First-principles data

Q: What does r2SCAN+rVV10 give for HNEtMe adsorbed on α-cristobalite SiO2(101) with 2.4 OSiMe3 and 2.4 OH per nm² (adsorbed without dissociation, 0.61/nm²) (remark: distant slab atoms move, so it may depend on the cell's size; one of several forms of this termination)?
A: The length of the shortest O-H···N H-bond, measured from the surface H atom to the acceptor is 1.58 angstrom and the largest change in C–N bond distance upon adsorption is 0.014 angstrom.

Task: estimate the r2SCAN+rVV10 result for HCl on beta-Si3N4 (0001) having 6.0 OH/nm² plus 6.0 NH/nm² (adsorbed without dissociation, 0.67/nm²) (remark: the surface is metastable, as it has a lower form).
Answer: d_min(H···O) for Cl-H···O hydrogen bonds donated by the adsorbate 1.68 angstrom and largest change in Cl–H bond distance upon adsorption 0.048 angstrom